compound & symmetry & method & real part of the dielectric function at 633 nm & imaginary permittivity ε″ at 633 nm \\
\hline
rhombohedral GaHf4S8 & R-3m, rhombohedral & r2SCAN & 8.1 & 1.1 \\